First-principles data

r²SCAN+rVV10 run on AuGeF6 (P-1) finished: Au spin moment magnitude (with SOC) = 0.58 μ_B
DFT-r2SCAN run on Ba4PdTi2O10 (Cmce) finished: mean Bader charge on barium atoms = 1.60 e, mean Bader charge on palladium atoms = 1.36 e, mean Bader charge on titanium atoms = 2.27 e, mean Bader charge on oxygen atoms = -1.23 e
r²SCAN+rVV10 run on Cs2CoPd2S4 (Fmmm) finished: energy above hull (E_hull) = 19 meV per atom, crystal binding energy relative to isolated atoms = 3.95 eV/atom, crystallographic density Dx = 4.83 g/cm^3
r²SCAN+U+rVV10 run on CrNbI6 (Cm) finished: Cr–I nearest-neighbor distance = 2.74 Å, Nb–I nearest-neighbor distance = 2.76 Å
r²SCAN+rVV10 run on C6H4Cl4GaNSTe (P-1) finished: absolute value of eQV_zz/h at the sulfur nucleus = 16.3 MHz, position of the highest-frequency peak in the sulfur NQR spectrum = 8.17 MHz
DFT-r2SCAN run on Ag5In2Sn2 (P-1) finished: Ag 4d contribution to N(EF) in states per eV per Ag atom = 0.042, In 5s contribution to N(EF) in states per eV per In atom = 0.12, In 5p contribution to N(EF) in states per eV per In atom = 0.32, Sn 5s contribution to N(EF) in states per eV per Sn atom = 0.088, Sn 5p contribution to N(EF) in states per eV per Sn atom = 0.39
DFT-r2SCAN run on Ba3CeRe2N8 (P-3m1) finished: mean Bader charge on barium atoms = 1.52 e, mean Bader charge on cerium atoms = 2.15 e, mean Bader charge on rhenium atoms = 2.23 e, mean Bader charge on nitrogen atoms = -1.40 e
r²SCAN+rVV10 run on C18H10F2N2O4 (P21/c) finished: per-atom electron population of the occupied N(2p) states = 3.5, band center ε_2p − E_VBM of occupied N states = -4.56 eV, per-atom electron population of the occupied F(2p) states = 5.2, band center ε_2p − E_VBM of occupied F states = -6.17 eV